{"formula": "Ca1 Ga4 Sm1", "sg": "F-43m, #216", "xc": "r2SCAN", "volume [Å³/atom]": 20.2}
{"formula": "L10 TiAl", "lab value": "TiAl (γ, P4/mmm): density 3.7 g/cm³", "xc": "r2SCAN", "density [g/cm³]": 3.85, "energy above competing phases [meV/atom]": -22, "states at Fermi level [per eV per atom]": 0.76}
{"formula": "tetragonal AgInS2", "lab value": "band gap 1.9 eV (chalcopyrite, 298 K, low-temperature form)", "xc": "HSEsol", "computed band gap [eV]": 1.40}
{"formula": "Cd1 Ge1 In2 N4", "sg": "Pmn2_1, #31", "xc": "HSE06+D3", "computed least direct gap [eV]": 1.56, "density [g/cm³]": 7.03, "energy above competing phases [meV/atom]": 17}
{"formula": "Sc2AsTe", "sg": "P63/mmc", "case": "pair: As Te", "xc": "PET-MAD, in a cluster expansion on structures that the potential relaxed and DFT didn't", "disordering temperature by a learned potential's cluster expansion [K]": 2660, "share of antisites at 1000 K by a learned potential's cluster expansion [%]": 1.1, "ordering energy by a learned potential's cluster expansion [meV per atom]": 79}
{"formula": "stannite Cu2CdSiTe4", "xc": "HSE06 with spin-orbit coupling where it matters, at 300 K", "density-of-states mass of the electrons in HSE06 [mₑ]": 0.42}
{"formula": "O5 Ra1 Zr2", "sg": "C2/m, #12", "xc": "Boltzmann equation in r2SCAN", "share of the lattice thermal conductivity that is tunnelling between modes at 300 K by the Boltzmann equation in r2SCAN [%]": 25.46, "ratio of the best direction's lattice thermal conductivity to the worst's at 300 K by the Boltzmann equation in r2SCAN": 2.01, "lattice thermal conductivity in its worst direction at 300 K by the Boltzmann equation in r2SCAN [W/(m K)]": 1.52, "mean width of the phonons, as a share of their frequency, at 300 K by the Boltzmann equation in r2SCAN [%]": 3.32, "mean lattice thermal conductivity in r2SCAN at 300 K [W/(m K)]": 2.16}
{"formula": "Ag4Bi2O5", "sg": "Pnna", "xc": "HSE06", "computed least direct gap [eV]": 3.01, "density [g/cm³]": 8.03, "energy above competing phases [meV/atom]": 10}
{"formula": "Cu2 S3 Si1", "sg": "Cmc2_1, #36", "xc": "HSE06", "highest vibration at Γ, without the longitudinal shift, in HSE06 [cm⁻¹]": 573, "scattering efficiency of the strongest Raman line between 150 and 450 cm⁻¹ in HSE06 [10⁻⁹ per cm and steradian]": 995.9, "scattering efficiency of all the Raman lines between 150 and 450 cm⁻¹, longitudinal ones aside, in HSE06 [10⁻⁹ per cm and steradian]": 2888.3, "share of the strongest Raman line between 150 and 450 cm⁻¹ in the spectrum's area, in HSE06 [%]": 28, "strongest Raman line between 150 and 450 cm⁻¹ in HSE06 [cm⁻¹]": 341}
{"formula": "In1 S6 Sc3", "sg": "I4_1/amd, #141", "case": "temperature: 300, grain: 50", "xc": "Boltzmann equation in r2SCAN", "mean lattice thermal conductivity at 300 K by the Boltzmann equation in r2SCAN [W/(m K)]": 6.11, "lattice thermal conductivity in its worst direction at 300 K by the Boltzmann equation in r2SCAN [W/(m K)]": 5.67, "ratio of the best direction's lattice thermal conductivity to the worst's at 300 K by the Boltzmann equation in r2SCAN": 1.12, "mean width of the phonons, as a share of their frequency, at 300 K by the Boltzmann equation in r2SCAN [%]": 1.14, "share of the lattice thermal conductivity that is tunnelling between modes at 300 K by the Boltzmann equation in r2SCAN [%]": 5.74, "mean lattice thermal conductivity in r2SCAN at 300 K in grains of 50 nm [W/(m K)]": 2.3}
{"formula": "Ag1 Ba1 Lu1 Se3", "sg": "Cmcm, #63", "xc": "r2SCAN+rVV10", "density [g/cm³]": 6.99, "energy above competing phases [meV/atom]": -7, "cohesive energy [eV/atom]": 4.77}
{"formula": "Sb1 Sc4 Te4", "sg": "C2/m, #12", "xc": "r2SCAN+rVV10", "volume [Å³/atom]": 27.5}
{"formula": "SrPtCd4", "sg": "P-6m2", "xc": "r2SCAN", "formation energy [eV/atom]": -0.38}
{"formula": "Al12 Mg16 Sn1", "sg": "I-43m, #217", "xc": "r2SCAN", "volume [Å³/atom]": 19.8}
{"formula": "Al4 Sb2 Sn1 Te1", "sg": "I-42m, #121", "xc": "HSE06+D3", "computed band gap [eV]": 1.58}
{"formula": "monoclinic K1.5Na0.5CrO4", "case": "(001) face, no spin", "xc": "r2SCAN", "surface energy [J/m2]": 0.36}
{"formula": "Ba1 Mg5 Sb4", "sg": "P-3m1, #164", "xc": "Boltzmann equation in r2SCAN+rVV10", "share of the lattice thermal conductivity that is tunnelling between modes at 300 K by the Boltzmann equation in r2SCAN [%]": 13.59, "ratio of the lattice thermal conductivity in r2SCAN with dispersion forces at 300 K in the best direction to that in the worst": 1.12, "lattice thermal conductivity in r2SCAN with dispersion forces at 300 K in the worst direction [W/(m K)]": 1.23, "mean width of the phonons, as a share of their frequency, in r2SCAN with dispersion forces at 300 K [%]": 4.8, "mean lattice thermal conductivity at 300 K by the Boltzmann equation in r2SCAN [W/(m K)]": 1.28}
{"formula": "Sc3GeS2", "sg": "Immm", "xc": "PBEsol", "volume [Å³/atom]": 18.1}
{"formula": "Mn1 Mo1 Nb4", "sg": "P4/mmm, #123", "case": "(103) face, no spin", "xc": "r2SCAN", "surface energy [J/m2]": 2.52}
{"formula": "Gd2MoO6", "sg": "C2/c", "xc": "r2SCAN+U", "free path beyond which half of the heat is carried at 300 K by the Boltzmann equation in r2SCAN+U [nm]": 25.4, "share of the heat-carrying phonons' scattering that is by four-phonon collisions at 300 K by the Boltzmann equation in r2SCAN+U [%]": 5.0}
{"formula": "Na3BiMg2O6", "sg": "C2/m", "xc": "r2SCAN+rVV10", "density [g/cm³]": 5.14, "energy above competing phases [meV/atom]": -16, "cohesive energy [eV/atom]": 4.30}
{"formula": "Ac4 N3", "sg": "R-3m, #166", "case": "(01-18) face", "xc": "r2SCAN", "surface energy [J/m2]": 0.63}
{"formula": "Y4InN3", "sg": "P63/mmc", "xc": "r2SCAN", "remark": "without scattering by electrons; metallic, and in good metals electrons carry most of the heat; the lattice part leaves out scattering by electrons, so may be too high", "electronic thermal conductivity by Wiedemann Franz at 300 K [W/(m K)]": 25.00, "lattice thermal conductivity along a at 300 K by the Boltzmann equation in r2SCAN [W/(m K)]": 7.83, "lattice thermal conductivity along b at 300 K by the Boltzmann equation in r2SCAN [W/(m K)]": 7.83, "lattice thermal conductivity along c at 300 K by the Boltzmann equation in r2SCAN [W/(m K)]": 3.46, "mean lattice thermal conductivity with one isotope of each element at 300 K by the Boltzmann equation in r2SCAN [W/(m K)]": 6.38, "lattice thermal conductivity in its best direction at 300 K by the Boltzmann equation in r2SCAN [W/(m K)]": 7.83}
{"formula": "1T-HfSe2", "sg": "P-3m1", "case": "scheme: MBD-FI, parts: layers", "xc": "HSE06+TS", "exfoliation energy in HSE06+TS [meV/Å²]": 26.0}